First-principles data

amorphous HfO$_{2}$ with 6.7 F atoms/nm², surface Hf atom (bonded to 3 O and 2 F, and to F of the adsorbate; 3.4 Å below the adsorbate-free surface's top heavy atom) beside reacted NF3 (split into NO (with O from the slab, with no bond to the surface) and 3 × F (on Hf)), coverage 0.84 per nm²
functional: r²SCAN ΔSCF on r²SCAN+rVV10 geometries
remark: its lab check passed, but had no case like this; one small patch, and a learned potential made the glass; the surface is metastable, as it has a lower form; other products may be lower; less sure for a transition metal in a compound
Hf 4f7/2 binding energy shift relative to the substrate peak: 1.16 eV
Hf 4f7/2 initial-state shift vs. the substrate line: 0.90 eV
final-state relaxation term in BE(Hf 4f7/2) − BE(substrate Hf 4f7/2): 0.26 eV